Simulation summary

Calculations on an O atom (bonded to 1 In and 3 Zn; 2.89 Å from the defect) at interstitial H (charge +1; as a hydroxyl; nearest metals Zn at 2.5 Å, Zn at 2.5 Å, In at 2.8 Å, In at 2.9 Å and In at 3.1 Å) in non-crystalline In-Zn oxide of metal composition In:Zn = 1:1 with r²SCAN (remark: such values missed their lab check; a learned potential made the glass) yield a NQCC C_Q for ¹⁷O of -1.78 MHz and an electric field gradient asymmetry parameter of 0.77.

Calculations on an In atom (neighbours O at 2.13, 2.22, 2.22 and 2.25 Å; H at 1.95 Å; nearest metal Zn at 3.15 Å; 1.95 Å from the defect) at an O vacancy holding one H (charge 0; as H on metal; the missing O was bonded to 2 In and 2 Zn; nearest metals In at 1.9 Å, In at 2.2 Å, Zn at 2.3 Å, Zn at 2.5 Å and In at 3.5 Å) in amorphous multicomponent oxide with In, Ga and Zn cations in a mole ratio of 1:1:4 with HSE06 on r2SCAN geometries (remark: a learned potential made the glass; it may ionize in a larger cell; this form is never the stable one in HSE06) yield a site-projected s spin magnetisation (PAW sphere) of 0.040 electrons, an on-site p spin magnetisation within the PAW radius of 0.045 electrons and an atomic d spin population ρ<sub>d</sub> within the PAW radius of 0.009 electrons.

With r²SCAN, we obtain for B on Si's site next to interstitial Ni in diamond cubic Si (Fd-3m) (net spin 1 μB at charge 0 and 0 μB at charge -1) (remark: one vibration describes it poorly; such values missed their lab check) an effective phonon frequency ħΩ for charge state 0 in the 0/-1 configuration coordinate diagram of 13 meV, a Huang–Rhys S of the final charge state -1 after a vertical transition at the geometry of charge state 0 of 8.6, an effective phonon frequency ħΩ for charge state -1 in the 0/-1 configuration coordinate diagram of 14 meV and a spectral width of the emission at T = 0 K (e⁻ capture, initial q = 0) of 0.04 eV.

Calculations on a surface Mo atom (bonded to 10 Mo, and to C of the adsorbate; 0.2 Å above the adsorbate-free surface's top heavy atom) beside reacted thiophene (rearranged) on bare Mo(110) (coverage 0.89 per nm²) with r2SCAN on r2SCAN+rVV10 geometries (remark: other products may be lower) yield a Bader atomic charge q(Mo) in the electronic ground state of 0.28 e and a Mo Bader charge (core-hole state, incl. hole charge) of -0.17 e.

Calculations on Al(N(CH<sub>3</sub>)<sub>2</sub>)2(acac)* → Al(N(CH<sub>3</sub>)<sub>2</sub>)2* + acac* on the Al/Co-terminated CoAl(110) surface (acac: acetylacetonate) with r2SCAN+rVV10//rev-vdW-DF2 (remark: the same calculation in rev-vdW-DF2 missed its lab check; the slab's lower magnetic state isn't used) yield an intrinsic activation energy of the surface step, from the adsorbed reactant of 0.78 eV and an E<sub>TS</sub> relative to the gas-phase reactant of -2.21 eV.

Calculations on La interstitial in a-Al<sub>2</sub>SiO<sub>5</sub> (charge state q = 0, lowest-energy site per supercell, averaged over supercells) with r2SCAN+rVV10 on r2SCAN geometries (remark: not checked against measurements; a learned potential made the glass; charge or spin leaves the guest in some cells) yield an E<sub>sol</sub> vs. bulk La of -1.26 eV and a solution energy relative to an isolated La atom of -5.48 eV.

With CCSD(T)//ωB97X-D3(BJ), we obtain for dissociative electron capture by gaseous NClBr to give NCl + Br⁻ (remark: not checked against measurements) a 0 K thermochemical threshold energy of -1.86 eV.

With rev-vdW-DF2, we obtain for an adlayer of iPr-amd on Ni(111) (1.32 nm² cell, iPr-amd: N,N'-diisopropylacetamidinate) (remark: not checked against measurements; the surface itself rearranges; at best metastable in rev-vdW-DF2; a forced packing, past saturation) an average formation energy per adsorbate at a coverage of 3.0 nm⁻², relative to gas-phase CH<sub>4</sub>, NH<sub>3</sub> and H<sub>2</sub> of 7.61 eV.

Calculations on atomic Si adsorbed on Si-terminated HfSi(210) (axes b < c < a) with rev-vdW-DF2 yield a q<sub>Bader</sub>(ads) of -0.36 e, an adsorption-induced work function change at a coverage of one adsorbate per 1.07 nm² of 0.12 eV and a maximum harmonic vibrational wavenumber of the adsorbate of 323 cm-1.

Calculations on solid Ga(PMe3)Cl3 (hypothetical molecular crystal isostructural with its aluminum counterpart, space group P21/m, 2 formula units per primitive cell) with r2SCAN-D4//rev-vdW-DF2 (remark: the same calculation in rev-vdW-DF2 missed its lab check on differences between like compounds; melting and decomposition are ignored; this method overstates metal-organics' vapor pressures, on average over tenfold) yield a log₁₀(P<sub>sat</sub>/Pa) at 25 °C of -3.6, a log₁₀(P<sub>sat</sub>/Pa) at 125 °C of 1.3, a log₁₀(P<sub>sat</sub>/Pa) at 175 °C of 2.9, a log₁₀(P<sub>sat</sub>/Pa) at 225 °C of 4.1 and a temperature giving 1 Torr saturation vapor pressure over the solid of 423 K.

Calculations on AlAu (P2<sub>1</sub>/m, No. 11) (β = 92°) with r2SCAN + defect scattering theory (remark: not checked against measurements; this defect holds the excess only above a site fraction of about 3e-05 at 400 °C) yield a ρ₀ per at.% excess Al (dilute, Al on the Au 2e site, nearest-neighbor Al distance 2.61 Å) of 7.73 uOhm cm.

Calculations on wurtzite-structure GaN with 8.33% of its cation sites occupied by Sc (uniform switching path through layered-hexagonal, (0001) film, ε<sub>biax</sub> = 0%, one quasirandom Ga<sub>44</sub>Sc<sub>4</sub>N<sub>48</sub> cell) with LDA (remark: the same calculation in r2SCAN+rVV10 missed its lab check; real films switch at far lower fields) yield an ideal coercive field from the steepest point of the switching energy profile, forward of 41.1 MV/cm and a backward-switching intrinsic E<sub>c</sub>, from the steepest gradient of the energy–polarization path of 41.2 MV/cm.

With B2GP-PLYP-D3(BJ)//ωB97X-D3(BJ), we obtain for the gas-phase dissociative ionization e⁻ + Mg(iPr)Cl → Mg(iPr)⁺ + Cl + 2 e⁻ (remark: not checked against measurements) a 0 K thermochemical threshold energy of 11.03 eV.

With ωB97M-V//ωB97X-D3(BJ), we obtain for the gas-phase dissociation GeCl2(OiPr)⁺ → GeCl(OiPr)⁺ + Cl (remark: not checked against measurements; the ion is at best metastable) a dissociation energy D_0 of 3.39 eV.

Calculations on SiCl<sub>2</sub>(NH<sub>2</sub>)(g) dissociating to SiCl<sub>2</sub>(g) and NH<sub>2</sub>(g) with PBE0-D3(BJ)//ωB97X-D3(BJ) (remark: not checked against measurements) yield a 0 K bond dissociation energy of 2.83 eV.

Calculations on self-localized holes in the peroxide configuration (q = +2) in an amorphous In-Ga-O network with 1 In to every 1 Ga (localized within a few Å of an O site at the valence band maximum, originally coordinated by one Ga (1.85 Å) and two In (2.06, 2.16 Å), Fermi level at the CBM, referenced to the defect-free film) with HSE06 (remark: a learned potential made the glass; not checked against measurements, and a related check on crystals missed; one site in one model) yield an E<sub>f</sub> (q = +2) of 3.32 eV.

Calculations on the gas-phase dissociative ionization e⁻ + Hf(NH2)(NMe2) → Hf(NH2)⁺ + NMe2 + 2 e⁻ with CCSD(T)//ωB97X-D3(BJ) (remark: not checked against measurements) yield a 0 K thermochemical threshold energy of 10.36 eV.

With HSE06 ΔSCF on r2SCAN geometries, we obtain for an O atom (of a hydroxyl; neighbours In at 2.11 Å (which has 5 O), In at 2.25 Å (6 O); H at 0.980 Å; 0.98 Å from the defect) at interstitial H (charge -1; as a hydroxyl; nearest metals In at 2.5 Å, Zn at 2.7 Å, In at 2.8 Å, In at 2.8 Å and In at 3.1 Å) in amorphous multicomponent oxide with In, Ga and Zn cations in a mole ratio of 2:1:3 (remark: a learned potential made the glass; it may ionize in a larger cell; metals trap two of the electrons, and in HSE06 such forms are almost never as stable as charge +1; includes a lasting rearrangement of the glass; without the cell's charged background, about 0.2 eV higher per unit of positive charge) an E<sub>B</sub>(O 1s) − ⟨E<sub>B</sub>(O 1s, defect-free film)⟩ of 0.93 eV.

Calculations on Ru(CO)<sub>5</sub> on Ru(0001) with 10.1 preadsorbed H atoms per nm² (surface cell area 1.59 nm²) with r2SCAN+rVV10//rev-vdW-DF2 (remark: the same calculation in rev-vdW-DF2 missed its lab check on clean surfaces; a ligand is bound by another atom than usual; an adsorbed state may be short-lived; it may split as it lands; the search may have missed a lower arrangement of the layer) yield an adsorption energy, with more negative values meaning stronger binding of -4.35 eV.

Calculations on the formation of SiH<sub>3</sub> and HI from SiH<sub>3</sub>I and a free H atom via gas-phase abstraction with PBE0-D3(BJ)//ωB97X-D3(BJ) yield a 298 K reaction enthalpy of 16.3 kJ mol⁻¹.

With r2SCAN+rVV10//rev-vdW-DF2, we obtain for F adatom on Ir(211) precovered with 16.4 Si atoms per nm² (surface cell area 1.09 nm²) (remark: the same calculation in rev-vdW-DF2 missed its lab check on clean surfaces; the surface itself rearranges; the layer is metastable) an adsorption energy, with more negative values meaning stronger binding of -5.43 eV and a shift in adsorption energy vs. the clean surface (positive if weaker) of -1.23 eV.

With ωB97X-D3(BJ), we obtain for the initial complex formed between RhF<sub>6</sub> and N<sub>2</sub>H<sub>4</sub> in the gas phase before protolytic cleavage to Rh(NH<sub>2</sub>NH)F<sub>5</sub> and HF (spin multiplicity 4) a d(Rh–F) for the bond broken by the reaction of 1.93 angstrom, a Mayer bond order for the rhodium–fluorine bond that undergoes cleavage in the reaction of 0.58, a d(H–N) for the bond broken by the reaction of 1.05 angstrom, a Mayer bond order for the hydrogen–nitrogen bond that undergoes cleavage in the reaction of 0.86, a Rh–N distance (bond formed in the reaction) of 3.68 angstrom and a MBO(Rh–N) for the bond formed during the reaction of 0.00.

Calculations on an O atom (bonded to 1 Ga and 2 Zn; 2.76 Å from the defect) at interstitial H (charge +1; as a hydroxyl; nearest metals Ga at 2.5 Å, Zn at 2.7 Å, In at 2.9 Å, Ga at 3.0 Å and In at 3.0 Å) in low-density amorphous InGaZnO<sub>4</sub> (5.24 g/cm³) with LAK on r2SCAN geometries (remark: such values missed their lab check; a learned potential made the glass) yield a NQCC C_Q for ¹⁷O of 4.35 MHz.

Calculations on gaseous ScCp3 (name: tris(cyclopentadienyl)scandium) with binary-encounter-Bethe (BEB) theory on Hartree-Fock orbitals with an ωB97M-V threshold (remark: not checked against measurements; Hartree-Fock's electronic state may differ from DFT's) yield a total ionization cross section at an incident electron energy of 50 eV of 34.3 Å², a total ionization cross section at an incident electron energy of 70 eV of 36.1 Å², a total ionization cross section at an incident electron energy of 100 eV of 35.0 Å², a total ionization cross section at an incident electron energy of 200 eV of 27.6 Å², a total ionization cross section at an incident electron energy of 500 eV of 16.1 Å² and a total ionization cross section at an incident electron energy of 1000 eV of 9.78 Å².

With HSE06, we obtain for beryllium-doped ZrO<sub>2</sub> in the polar Pca2_1 phase, Be on 9.38% of cation sites with compensating V_O on 4.69% of O sites (fully relaxed Zr<sub>29</sub>Be<sub>3</sub>O<sub>61</sub> supercell, one special quasi-random structure) (remark: a more distorted form of the stress-free polar phase is lower) a direction-averaged clamped-strain static permittivity of 22.3, a static dielectric tensor component ε<sub>11</sub> at fixed strain, with 1 along the long axis a of 20.8, an ε<sub>22</sub>^S (static) of 21.9 and a clamped static relative permittivity along the polar axis c of 24.3.

With r2SCAN+rVV10//rev-vdW-DF2, we obtain for SiI<sub>3</sub>N(CH<sub>3</sub>)<sub>2</sub> adsorbed on the Si-terminated (10-11) surface of hexagonal MoSi<sub>2</sub> (remark: the same calculation in rev-vdW-DF2 missed its lab check on binding energies) a Gibbs adsorption energy within the harmonic approximation at 200 °C and 10 Pa of 0.60 eV, a Gibbs adsorption energy within the harmonic approximation at 300 °C and 10 Pa of 0.89 eV and a Gibbs adsorption energy within the harmonic approximation at 400 °C and 10 Pa of 1.18 eV.

Calculations on the reaction InCH3(g) + H* → InH(CH3)* (insertion in a surface bond) at a surface P atom on H-covered In0.5Ga0.5P(001)-2×2 (one H on each dimer, 1.28 nm² cell) with transition-state theory on ωB97M-V//r2SCAN+rVV10 (remark: not checked against measurements; one random arrangement of the alloy) yield a log10(rate/s⁻¹) per free site from the gas at 1 Torr, 400 °C of -0.7, a log10(rate/s⁻¹) per free site from the gas at 1 Torr, 550 °C of -0.1, a log10(rate/s⁻¹) per free site from the gas at 1 Torr, 700 °C of 0.3, a log10 of the rate coefficient in s⁻¹ for crossing the barrier out of the adsorbed state at 400 °C of 4.7, a log10 of the rate coefficient in s⁻¹ for crossing the barrier out of the adsorbed state at 550 °C of 6.1 and a log10 of the rate coefficient in s⁻¹ for crossing the barrier out of the adsorbed state at 700 °C of 7.1.

With r²SCAN, we obtain for GaAs (space group F-43m) doped with 8.1×10²⁰ cm⁻³ Mg occupying 3.7% of the Ga sublattice (periodically repeated neutral dopants, lattice constants fixed at the undoped r2SCAN values, no SOC) (remark: not checked against measurements) an energy separation of the L valley from the lowest conduction band minimum in the undoped crystal of 0.410 eV and a Δ(E<sub>L</sub> − E<sub>c</sub>) of the L conduction valley on doping of 0.009 eV.

Calculations on Al(CH3CH(CH2)CH3)2(CH2CHCH2) adsorbed on Al/Ir-terminated IrAl(110) with r2SCAN+rVV10//rev-vdW-DF2 (remark: the same calculation in rev-vdW-DF2 missed its lab check on binding energies; a pose with a barely broken bond is lower; some starts fell apart, so it may be short-lived) yield a Gibbs adsorption energy within the harmonic approximation at 200 °C and 10 Pa of -1.74 eV, a Gibbs adsorption energy within the harmonic approximation at 300 °C and 10 Pa of -1.40 eV and a Gibbs adsorption energy within the harmonic approximation at 400 °C and 10 Pa of -1.07 eV.

Calculations on a Ga atom (bonded to 5 O at 1.90 to 1.97 Å) (the lower in coupling of 2 such) in glassy Ga<sub>2</sub>O<sub>3</sub> (defect-free quenched configuration #2) with LAK on r2SCAN geometries (remark: such values missed their lab check; a learned potential made the glass) yield a ⁷¹Ga quadrupole coupling constant (C_Q) of 16.1 MHz.

Calculations on the aqueous cleavage of the Hf-O bond of Hf(OH)3-OAl(OH)2(H2O) (a cluster model of doped or mixed HfO2) by H2O2 (keeping its O-O bond) (3 further explicit waters, etchant at 1 mol/L, a path on which the metal first binds the new group) with ωB97M-V/SMD//B3LYP-D4 (remark: this method missed its lab check; includes the metal's uptake of water; the metal may hold too few waters; forms with a further bridge, which can be much lower, were left out) yield a ΔE<sub>elec</sub> of the reactant complex vs. separated reactants of -146.4 kJ mol⁻¹, a ΔE‡_el (separated reactants → TS1, Hf-O bond formation) of -103.7 kJ mol⁻¹, an electronic energy of the first intermediate (bond intact, new non-water ligand on the metal) relative to the separated reactants of -132.3 kJ mol⁻¹, a second-step (H transfer) transition-state electronic energy relative to the reactants at infinite separation of -112.1 kJ mol⁻¹, an electronic energy change from separated reactants to the second intermediate, in which the metal has gained a ligand other than water and the bond is still intact of -170.7 kJ mol⁻¹ and an electronic energy of the third transition state relative to the separated reactants (Hf-O forms and 3 H transfers) of -121.3 kJ/mol.

Calculations on the aqueous cleavage of the Sn-O bond of Sn(OH)3-OSn(OH)3 (a cluster model of SnO2) by water (no further explicit waters, etchant at 1 mol/L, hydrolysis) with ωB97M-V/SMD//B3LYP-D4 (remark: this method missed its lab check; includes the metal's uptake of water; the metal may hold too few waters; forms with a further bridge, which can be much lower, were left out) yield a G(reactant complex) − G(separated reactants) at 25 °C of -13.5 kJ mol⁻¹, a Gibbs energy of the activated complex for tin–oxygen bond rupture minus that of the isolated reactants at 25 °C of 22.9 kJ mol⁻¹ and a G<sub>rel</sub> of the product complex (25 °C, reference: infinitely separated reactants) of 18.8 kJ mol⁻¹.